Simulation summary

r²SCAN shifted to the HSE06 gap predicts that Cs₃TaF₈ (space group P6₃mc) has a long-wavelength limit of the optical refractive index n∞ of 1.52, an ε∞ of 2.30, an index of refraction n for 589 nm light of 1.53, a birefringence Δn at long wavelengths of 0.007, an optical birefringence at 589 nm of 0.007 and a Vd of 79. r²SCAN+U shifted to the HSE06 gap gives TlFeP3O9 (space group P1) a long-wavelength limit of the optical refractive index n∞ of 1.62, an ε∞ of 2.63, an index of refraction n for 589 nm light of 1.64, a birefringence Δn at long wavelengths of 0.005, an optical birefringence at 589 nm of 0.005 and a Vd of 48. r²SCAN shifted to the HSE06 gap gives Mg2ScPaS6 (space group R3) a long-wavelength limit of the optical refractive index n∞ of 2.48, an ε∞ of 6.14, an index of refraction n for 589 nm light of 2.66, a birefringence Δn at long wavelengths of 0.023, an optical birefringence at 589 nm of 0.032 and a Vd of 10. r²SCAN shifted to the HSE06 gap gives La₆MnSn₂S₁₄ (space group P3) a long-wavelength limit of the optical refractive index n∞ of 2.50, an ε∞ of 6.23, an index of refraction n for 589 nm light of 2.64, a birefringence Δn at long wavelengths of 0.006, an optical birefringence at 589 nm of 0.007 and a Vd of 12. r²SCAN+rVV10 shifted to the HSE06 gap gives NiNF (space group P-3m1) a long-wavelength limit of the optical refractive index n∞ of 2.58, an ε∞ of 6.66, an index of refraction n for 589 nm light of 3.02, a birefringence Δn at long wavelengths of 0.129, an optical birefringence at 589 nm of 0.035 and a threshold energy for direct absorption of 1 per micrometer of 2.29 eV. r²SCAN+rVV10 shifted to the HSE06 gap gives RaCa₄Te₅ (space group C2/m) a long-wavelength limit of the optical refractive index n∞ of 2.41, an ε∞ of 5.82, an index of refraction n for 589 nm light of 2.60, a birefringence Δn at long wavelengths of 0.010, an optical birefringence at 589 nm of 0.018 and a threshold energy for direct absorption of 1 per micrometer of 3.01 eV. r²SCAN+rVV10 shifted to the HSE06 gap predicts that Ba₃S₄Br₂ (space group C2/c) has a long-wavelength limit of the optical refractive index n∞ of 2.05, an ε∞ of 4.19, an index of refraction n for 589 nm light of 2.12, a birefringence Δn at long wavelengths of 0.127, an optical birefringence at 589 nm of 0.159 and a Vd of 19. r²SCAN+U shifted to the HSE06 gap gives Ba2SrCo2O6 (space group R-3m) a long-wavelength limit of the optical refractive index n∞ of 1.91, an ε∞ of 3.66, an index of refraction n for 589 nm light of 1.97, a birefringence Δn at long wavelengths of 0.204, an optical birefringence at 589 nm of 0.249 and a Vd of 20. r²SCAN+U shifted to the HSE06 gap gives MnScF₅ (space group C2/c) a long-wavelength limit of the optical refractive index n∞ of 1.48, an ε∞ of 2.19, an index of refraction n for 589 nm light of 1.49, a birefringence Δn at long wavelengths of 0.043, an optical birefringence at 589 nm of 0.046 and a Vd of 66. In the lab, HfF4 (C2/c) shows a size of the birefringence of 0.04 (at 589 nm). r²SCAN shifted to the HSE06 gap predicts that HfF4 (space group I41/amd) has a long-wavelength limit of the optical refractive index n∞ of 1.59, an ε∞ of 2.53, an index of refraction n for 589 nm light of 1.60, a birefringence Δn at long wavelengths of 0.033, an optical birefringence at 589 nm of 0.034 and a Vd of 92. r²SCAN shifted to the HSE06 gap predicts that Li5NpSe5 (space group C2/m) has a long-wavelength limit of the optical refractive index n∞ of 2.81, an ε∞ of 7.91, an index of refraction n for 589 nm light of 2.65, a birefringence Δn at long wavelengths of 0.299, an optical birefringence at 589 nm of 0.071 and a threshold energy for direct absorption of 1 per micrometer of 0.98 eV. In the lab, Rb2TeCl6 (Fm-3m) shows a refractive index of 1.867 (K2PtCl6 type, at 589 nm). r²SCAN+rVV10 shifted to the HSE06 gap predicts that vacancy-ordered double perovskite Rb₂TeCl₆ (space group Fm-3m) has a long-wavelength limit of the optical refractive index n∞ of 2.00, an ε∞ of 3.99, an index of refraction n for 589 nm light of 2.10, a Vd of 11, a threshold energy for direct absorption of 1 per micrometer of 3.45 eV and a theoretical onset energy in excess of the band gap Eg of 0.28 eV. r²SCAN+rVV10 shifted to the HSE06 gap predicts that C₂₀H₂₆Cl₄F₂N₈P₄ (space group P-1) has a long-wavelength limit of the optical refractive index n∞ of 1.73, an ε∞ of 3.00, an index of refraction n for 589 nm light of 1.76, a birefringence Δn at long wavelengths of 0.142, an optical birefringence at 589 nm of 0.158 and a Vd of 36. When ZnO (P63mc) is measured, the electronic permittivity is 3.72. When ZnO (zincite, P63mc) is measured, the refractive index is 2.008 (at 589 nm) and the size of the birefringence is 0.016 (at 589 nm, natural crystal, 99.63% ZnO). r²SCAN shifted to the HSE06 gap predicts that ZnO (space group I4/m) has a long-wavelength limit of the optical refractive index n∞ of 1.82, an ε∞ of 3.32, an index of refraction n for 589 nm light of 1.89, a birefringence Δn at long wavelengths of 0.001, an optical birefringence at 589 nm of 0.012 and a Vd of 12. r²SCAN+rVV10 shifted to the HSE06 gap predicts that C₁₂H₁₂N₂O₃ (space group P-1) has a long-wavelength limit of the optical refractive index n∞ of 1.84, an ε∞ of 3.40, an index of refraction n for 589 nm light of 1.93, a birefringence Δn at long wavelengths of 0.483, an optical birefringence at 589 nm of 0.604 and a threshold energy for direct absorption of 1 per micrometer of 2.66 eV. r²SCAN+rVV10 shifted to the HSE06 gap gives SrEuCl₄ (space group P4/mmm) a long-wavelength limit of the optical refractive index n∞ of 1.70, an ε∞ of 2.89, an index of refraction n for 589 nm light of 1.72, a birefringence Δn at long wavelengths of 0.002, an optical birefringence at 589 nm of 0.003 and a Vd of 40.